Calculated properties

[r²SCAN] CaZn (Pm-3m) (remark: without LO-TO splitting): maximum zone-center phonon frequency (no LO-TO splitting) = 164 cm-1
[GGA-PBEsol] Pd6CuAu2Zn3 (Cmmm), at 10 GPa (remark: without LO-TO splitting): maximum zone-center phonon frequency (no LO-TO splitting) = 252 cm-1
[HSE] HfAg2BaSe3S (P1) (remark: doubtful: it includes the strain energy of another functional's geometry): mixing enthalpy with respect to I222 BaAg2HfSe4 and I222 BaAg2HfS4 = 0.113 meV per atom
[HSE] Na2K2GeO4 (C2/m) (remark: without LO-TO splitting): maximum zone-center phonon frequency (no LO-TO splitting) = 562 cm-1